Calculated properties

monoclinic Pb2Cd2P3Sb (C2) was studied in DFT-PBEsol, where its min. optical phonon freq. at Γ (imag. as negative) equals 38.71 cm⁻¹.

Within r2SCAN+SOC, TiNbMoGa (Cmm2) is found to have a calculated band gap of 0.00 eV.

Within r2SCAN+rVV10, trigonal MnPb2I6 (P-31m) is found to have a density ρ of 5.688 g/cm3, a mean nearest-neighbour (NN) spacing of 3.000 Å, a lattice constant a of 7.714 Å, a cell parameter along the c axis of 6.972 Å and a mean distance between the lead site and the 6 closest atoms of 3.218 Å.

cubic Li6PO5I (F-43m) (fixed Li6PO5Br cell) was studied in DSH, where its calculated band gap equals 8.71 eV.

Within DFT-PBEsol, LaPtAs (P63/mmc) (remark: doubtful) is found to have a N(E) within ~0.2 eV of EF of 0.337 states/eV per atom.

Within DFT (LDA), In2Ga2N3As (Pmm2) is found to have an atomic volume of 15.6 A^3/atom.

Within DFT-HSE06, tetragonal CaPb2AsBr2Cl (P4/mmm) is found to have a calculated band gap of 0.00 eV.

AgAu2TeSe3I (Cm) (+1.5% uniaxial strain along [001]) was studied in DFT-r2SCAN, where its atomic volume equals 29.4 A^3/atom.

Al4GeO8 (C2/m) (-1% uniaxial strain along [100]) was studied in DFT-r2SCAN (remark: without LO-TO splitting), where its top zone-centre optical mode equals 910 cm⁻¹.

Within DFT-r2SCAN, trigonal Cd3MgS3Se (P3m1) (-1.2% equibiaxial strain in (0001)) is found to have a strain-induced change in total energy of 2.107 meV per atom and a mean in-plane stress (negative in compression) of -1.112 GPa.

tetragonal VRb2F4 (I4/mmm) was studied in DFT-PBEsol, where its calculated band gap equals 0.94 eV.

Hg4MgSe4Te (Imm2) was studied in MACE-MPA-0 (machine-learned potential), where its compression modulus equals 38 GPa.

Within DFT-r2SCAN, rhombohedral Ga7N3Sb4 (R3) is found to have a ΔEf of -0.06 eV per atom.

Within DFT-PBEsol, tetragonal Ga2AlPd4Sc (P4/mmm) (remark: without LO-TO splitting) is found to have a top zone-centre optical mode of 270 cm⁻¹.

Within DFT-r2SCAN, trigonal Zn5MgSe6 (P3m1) (remark: without LO-TO splitting) is found to have a top zone-centre optical mode of 328 cm⁻¹.

tetragonal CuLiNaPS4 (I-4) was studied in HISS, where its calculated lowest direct band-gap energy E_dir equals 3.844 eV.

monoclinic MgBaB2O5 (C2) (+0.5% equibiaxial strain in (100)) was studied in DFT-HSE06, where its atomic volume equals 13.4 A^3/atom.

Within HSE12s, rutile PbO2 (under biaxial strain of +2.4% in the (100) plane, other dimensions fixed) is found to have a strain-induced change in total energy of 18.79 meV per atom and a mean in-plane stress (negative in compression) of 8.695 GPa.

Within B3LYP, monoclinic CdPb2O2I2 (C2/m) is found to have a calculated lowest direct band-gap energy E_dir of 3.680 eV.

hexagonal Sn2Cu2Ag (P-6m2) was studied in HSE12s, where its atomic volume equals 19.9 A^3/atom.

Within DFT-r2SCAN, GaAl2PBi2 (P3m1) is found to have an atomic volume of 28.1 A^3/atom.

tetragonal Al3AgAs2Se2 (P-4m2) was studied in DFT-PBEsol, where its compression modulus equals 67 GPa.

Within PBEsol+DMFT, cubic WNb3O8 (Pm-3m) is found to have a largest persistent d-electron local moment in the paramagnet of 1.446 μB, a largest instantaneous d-shell moment m_inst of 1.894 μB and an effective mass enhancement of 3.297.

tetragonal LiNaSO4 (I-4) was studied in TASK, where its effective mass of electrons equals 0.67 mₑ.